Simulation summary

According to rev-vdW-DF2, HfCp2Cl2 adsorbed on Ru(0001), with a quarter layer of O in hcp hollows (2×2) (coverage 0.99 per nm², intact) has a shortest Hf-O bond length between adsorbate and surface of 2.15 Å.
According to RPBE at r2SCAN's lattice, Si on Hf's site next to interstitial H in HfSiO4 [I41/amd] (charge -1, C1 symmetry, local vibrational mode: the 3rd highest of 4, mostly of atoms other than the defect's H and Si, in a phonon gap) (remark: its lab check passed, but had no case like this) has a harmonic vibrational frequency of 832 cm^-1.
According to r2SCAN-D4//ωB97X-D3(BJ), the gas-phase ion-pair formation e⁻ + Zr(MeCp)Me(OMe) → Zr(MeCp)Me⁺ + OCH3⁻ + e⁻ (remark: not checked against measurements) has a 0 K thermochemical threshold energy of 9.16 eV.
According to transition-state theory on r2SCAN+rVV10, the etch step (*N)3SiF + H2O(g) → (*N)2SiF(OH) + *NH (H2O breaking the Si-N back bond) on amorphous Si₃N₄ with 4.3 × 10¹⁴ F/cm² and 4.3 × 10¹⁴ NH/cm² (at the Si that starts bonded to F at 1.58, N at 1.73, N at 1.77 and N at 1.80 Å, whose 1.80 Å bond breaks, 1.16 nm² cell) (remark: this method missed its lab check on barriers; a higher saddle may lie on the way; its edge-sharing tetrahedra may be unusually reactive; one patch of a glass that a learned potential made; one site of one small amorphous model; the surface is metastable, as it has a lower form) has a log₁₀ of the barrier-crossing rate (s⁻¹ per free site) from the gas phase at 25 °C and 1 Torr of -2.8, a log₁₀ of the barrier-crossing rate (s⁻¹ per free site) from the gas phase at 250 °C and 1 Torr of -1.1, a log₁₀ of the barrier-crossing rate (s⁻¹ per free site) from the gas phase at 600 °C and 1 Torr of -0.1, a log₁₀[k(25 °C)/s⁻¹] for reaction from the adsorbed complex of -2.1, a log₁₀[k(250 °C)/s⁻¹] for reaction from the adsorbed complex of 3.7 and a log₁₀[k(600 °C)/s⁻¹] for reaction from the adsorbed complex of 6.8.
At the r2SCAN+rVV10//rev-vdW-DF2 level, the bond scission of adsorbed SiH₂N(CH₃)₂ that gives N(CH₃)₂* and SiH₂* on Si-terminated C54-type TiSi₂(111) (remark: the same calculation in rev-vdW-DF2 missed its lab check) shows an activation energy from the adsorbed reactant of 0.75 eV.
At the harmonic transition-state theory on RPBE//rev-vdW-DF2 level, the decomposition of adsorbed cyclo[C(CH₂CH₃)(SiI)CHCHCHCH] to surface-bound ethylcyclopentadienyl and SiI on the silicon-terminated (011) face of IrSi (lattice constants b < a < c) (remark: an adsorbate has partly split) shows a log10(k_rev/s⁻¹) at 300 °C, per site at unit coverages of 3.1.
At the HSE06 level, interstitial Si in YAl3N4 [Cm] (an ordered alloy) (remark: the guest may have taken a host atom's site; this charge state isn't settled) shows a Si–N nearest-neighbour bond length for charge +4 of 1.71 Å and a Si–N nearest-neighbour bond length for charge +3 of 1.70 Å.
According to transition-state theory on rev-vdW-DF2//r2SCAN+rVV10, HfCl4 adsorbed on a full inhibitor layer of HCOOH (bound by HCOOH + OH* → CHO2* + H2O; 4.1 per nm²), less one molecule per cell, on amorphous SiO₂ surface with an OH density of 4.1 nm⁻² (1.45 nm² cell, gas at 10 Pa) (remark: not checked against measurements; one patch of a glass that a learned potential made; the slab has a lower form; with estimated vibrations) has a log₁₀ of the equilibrium fractional surface coverage of the undissociated molecule at 250 °C, reactions excluded of -5.1.
At the PBEsol on r2SCAN+rVV10 geometries level, an unsupported 8-cation-layer ZrO₂ (100) slab cleaved from the tetragonal P42/nmc phase (indexed on a 3.6 × 3.6 × 5.2 Å cell, with 3 HCl taken up on each face per 37 Å² cell) (remark: not checked against measurements) shows a γ_surf (mean of both faces, relative to the crystal and free HCl at 0 K) of -0.44 J/m², an E − E_ref (ref.: bulk monoclinic P21/c with isolated HCl at 0 K) of -49.1 meV per cation and an energy of the uncleaved crystal above the bulk monoclinic phase (space group P21/c) of 78.7 meV per cation.
According to ωB97M-V//PBE0-D3(BJ), the gas-phase reaction GaCl2(OtBu) → GaCl2 + OtBu (remark: not checked against measurements) has a reaction enthalpy for bond cleavage at 298 K of 360.9 kJ/mol, a ΔG (298 K, 1 bar) of 305 kJ/mol, a ΔG (500 K, 1 bar) of 265 kJ/mol and a ΔG (700 K, 1 bar) of 226 kJ/mol.
At the ωB97M-V/SMD//B3LYP-D4 level, the third transition state for cleavage of the Si–Ge bond in the SiGe cluster model SiH₂F-GeH₃ by HF₂⁻ in aqueous solution (3 further explicit waters, etchant at 1 mol/L, associative path; at this point: Si-F forms and H transfer) shows an IAO partial charge of the central Si of 1.49 e, an IAO charge on the leaving Ge of -0.39 e and a Wiberg index of the developing Si···F bond of 0.14.
According to PBE0-D3(BJ), the gas-phase reaction Be(OMe)2 → BeH(OMe) + HCHO has an absolute value of the TS imaginary frequency of 423 cm^-1, a transition-state C-H bond length (bond being broken) of 2.288 Å, a transition-state Be-O bond length (bond being broken) of 1.746 Å and an internuclear distance of the partially formed Be-H bond in the activated complex of 1.391 Å.